We ran r2SCAN with spin–orbit coupling on p-type conduction in LiIn(IO3)4 (space group P-1) (remark: The holes are so heavy that they may hop rather than move in bands, which the calculation assumes) and found that its S at carrier concentration 1e+18 cm⁻³ and T = 300 K is 684 uV/K, its S at carrier concentration 1e+19 cm⁻³ and T = 300 K is 486 uV/K, its S at carrier concentration 1e+20 cm⁻³ and T = 300 K is 290 uV/K and its S at carrier concentration 1e+21 cm⁻³ and T = 300 K is 107 uV/K.

When electrons in HfIr3B4 (space group P63/m) is calculated with HSE06 with spin–orbit coupling, the S at carrier concentration 1e+18 cm⁻³ and T = 300 K is 8 uV/K, the S at carrier concentration 1e+19 cm⁻³ and T = 300 K is 8 uV/K, the S at carrier concentration 1e+20 cm⁻³ and T = 300 K is 9 uV/K and the S at carrier concentration 1e+21 cm⁻³ and T = 300 K is 13 uV/K.

We ran r2SCAN with spin–orbit coupling on holes in CuPt-ordered InGaP2 (space group R3m) and found that its S at carrier concentration 1e+18 cm⁻³ and T = 300 K is 472 uV/K, its S at carrier concentration 1e+19 cm⁻³ and T = 300 K is 284 uV/K, its S at carrier concentration 1e+20 cm⁻³ and T = 300 K is 126 uV/K and its S at carrier concentration 1e+21 cm⁻³ and T = 300 K is 45 uV/K.

When holes in HoScO3 (space group Pnma) is calculated with r2SCAN with spin–orbit coupling, the S at carrier concentration 1e+18 cm⁻³ and T = 300 K is 579 uV/K, the S at carrier concentration 1e+19 cm⁻³ and T = 300 K is 382 uV/K, the S at carrier concentration 1e+20 cm⁻³ and T = 300 K is 199 uV/K and the S at carrier concentration 1e+21 cm⁻³ and T = 300 K is 86 uV/K.

We ran r2SCAN with spin–orbit coupling on mobile electrons in AgMg2InSe4 (space group I-42m) and found that its S at carrier concentration 1e+18 cm⁻³ and T = 300 K is -272 uV/K, its S at carrier concentration 1e+19 cm⁻³ and T = 300 K is -106 uV/K and its S at carrier concentration 1e+20 cm⁻³ and T = 300 K is -28 uV/K.

We ran HSE06 with spin–orbit coupling on p-type conduction in Th2B2C3 (space group Pnnm) and found that its S at carrier concentration 1e+18 cm⁻³ and T = 300 K is -13 uV/K, its S at carrier concentration 1e+19 cm⁻³ and T = 300 K is -13 uV/K, its S at carrier concentration 1e+20 cm⁻³ and T = 300 K is -13 uV/K and its S at carrier concentration 1e+21 cm⁻³ and T = 300 K is -9 uV/K.

When mobile electrons in cubic diamond (C) is calculated with HSE06 with spin–orbit coupling, the S at carrier concentration 1e+18 cm⁻³ and T = 300 K is -553 uV/K, the S at carrier concentration 1e+19 cm⁻³ and T = 300 K is -356 uV/K, the S at carrier concentration 1e+20 cm⁻³ and T = 300 K is -170 uV/K and the S at carrier concentration 1e+21 cm⁻³ and T = 300 K is -47 uV/K.

When mobile electrons in cubic CsSrCl3 (space group Pm-3m) is calculated with HSE06 with spin–orbit coupling, the S at carrier concentration 1e+18 cm⁻³ and T = 300 K is -380 uV/K, the S at carrier concentration 1e+19 cm⁻³ and T = 300 K is -192 uV/K and the S at carrier concentration 1e+20 cm⁻³ and T = 300 K is -58 uV/K.